K2CdSiS3Te (Cm); r2SCAN+SOC; formation enthalpy: -0.98 eV atom⁻¹
Co1 Cu1 P4 W2 (P-3m1, #164); hybrid DFT (HSE06); formation enthalpy: -0.34 eV atom⁻¹
Au1 Ca1 Ge2 Pt1 (I-4m2, #119); DFT (PBEsol); formation enthalpy: -0.59 eV atom⁻¹
Bi4 Ge1 Hg2 Sn1 (I-4, #82); r2SCAN+SOC; formation enthalpy: 0.13 eV atom⁻¹
Br6 Cd1 Si1 (R-3, #148); PET-MAD-S 1.6+D3(BJ) (machine-learned potential); formation enthalpy: -0.92 eV atom⁻¹
Ga3BP4 (Amm2); SCAN (remark: doubtful: it includes the strain energy of another functional's geometry); formation enthalpy: -0.28 eV atom⁻¹
Cr6 N2 Pd1 Pt1 (Fm-3m, #225); hybrid DFT (HSE06); formation enthalpy: 0.44 eV atom⁻¹
As3 Mg4 Rb1 (P4/mmm, #123); PET-OMat-S (machine-learned potential); formation enthalpy: -0.64 eV atom⁻¹
I5 K3 Li2 (Imm2, #44); DFT (r2SCAN); formation enthalpy: -1.67 eV atom⁻¹
Ag3 Ca1 Mg2 (P4/mmm, #123); r2SCAN+SOC; formation enthalpy: -0.21 eV atom⁻¹
Ba2 F2 Ge1 Te2 (P-4m2, #115); BLYP; formation enthalpy: -2.38 eV atom⁻¹
rutile ruthenium dioxide; RPA@r2SCAN; formation enthalpy: -1.04 eV atom⁻¹; vs measured: formation enthalpy = -72.8 kcal/mol (298 K)